Computed values

| Crystal | Symmetry | System | Theory | Remark | Result |
|---|---|---|---|---|---|
| MgGa2N2 | No. 166 | - | r²SCAN | - | shear modulus 108 GPa; Young's modulus 262 GPa |
| PtGe3O8 | C2/c | - | r²SCAN | - | volume 9.5 Å3/atom |
| LaTa2O5N | Pnma | - | r²SCAN | - | volume 13.1 Å3/atom |
| LuBi3O6 | Cm | no spin | r2SCAN+U | - | density 9.12 g/cm3 |
| Na2Mg2NiGa4Al18Ti2O41 | No. 8 | - | HSE06 | - | calculated direct band gap 2.99 eV |
| Hf3Sn5O16 | No. 5 | - | G0W0 from r2SCAN, before the exciton | - | calculated fundamental gap from G0W0 without electron–hole interaction 5.11 eV |
| (11-1)-oriented wolframite-type magnesium molybdate surface | No. 13 | - | r2SCAN+rVV10 | - | surface energy 0.99 J m-2 |
| NaBiS2 (sodium bismuth sulfide) | No. 166 | - | r2SCAN+rVV10 | - | magnetic moment per atom 0.00 μB/atom |
| WMoB2 | No. 109 | H_i center | LDA | - | binding energy (BE) of one additional H atom -1.16 eV; change in cell volume induced by one extra hydrogen atom 2.7 Å3; difference in total cell magnetic moment (with minus without one interstitial H atom) 0.00 Bohr magnetons |
| CuZr2N2S2 | No. 160 | - | r²SCAN | - | density 5.15 g/cm3; signed distance to the hull of all other phases (positive above) 102 meV/atom; E_coh 5.79 eV/atom; total DOS at the Fermi energy 0.40 per eV per atom |
| TlAsO3 | No. 148 | gap: HSE06 | the Bethe-Salpeter equation (on r2SCAN's bands, from HSE06's gap) | - | optical gap (first bright exciton, based on the HSE06 fundamental gap) 3.16 eV |
| Ca2AsI | No. 166 | - | r²SCAN | - | bulk modulus 34 GPa |
| Mg4NiO5 | No. 10 | - | r2SCAN+U | - | formation enthalpy -2.59 eV/atom |
| MgIn2SnN4 | No. 31 | - | r2SCAN+rVV10 | - | magnetic moment per atom 0.00 μB/atom |
| BaLa4Au4 | Immm | - | r²SCAN | - | average energy of a set of vacancies 1.27 eV |
| (001)-oriented TaW2Ge surface | No. 129 | - | r²SCAN | on (001), next to Ge | r2SCAN H2O(g) dissociative chemisorption barrier 0.89 eV; kinetic barrier to dissociation of surface-bound H2O with the r2SCAN meta-GGA 1.00 eV; ETS for H2O dissociation in r2SCAN 0.89 eV; adsorption energy ΔE_ads of H2O dissociated into neighboring fragments, calculated with r2SCAN 0.00 eV |
| Cu6P2Se5S3 | No. 6 | - | r²SCAN | - | volume 19.1 Å3/atom |
| Cd2Sn7Te10 | P-3m1 | - | r²SCAN | - | density 6.13 g/cm3; E_coh 2.80 eV/atom; total DOS at the Fermi energy 0.285 per eV per atom |
| Bi2S | No. 10 | - | r2SCAN+rVV10 | - | shear modulus 16 GPa; Young's modulus 41 GPa |
| Sr2CaO3 | No. 12 | - | r2SCAN+rVV10 | - | magnetic moment per atom 0.00 μB/atom |
| TaNi4IrAuTe2 | C2/m | - | r²SCAN | - | shear modulus 42 GPa; Young's modulus 113 GPa |
| Bi3NbV2O12 | No. 81 | - | r²SCAN | - | calculated electronic band gap 2.43 eV |
| (111)-oriented CaPt12Zn3 surface | No. 229 | - | r²SCAN | on (111), O next to Ca, H to Pt | kinetic barrier to dissociation of surface-bound H2O with the r2SCAN meta-GGA 0.66 eV; ETS for H2O dissociation in r2SCAN -0.17 eV |
| ZrTi3O8 | No. 29 | - | r²SCAN | - | density 4.75 g/cm3; signed distance to the hull of all other phases (positive above) 10 meV/atom; E_coh 6.96 eV/atom |